formula, symmetry, method, bulk modulus [GPa]
LiReO4, "I41cd, No. 110", DFT-PBEsol, 26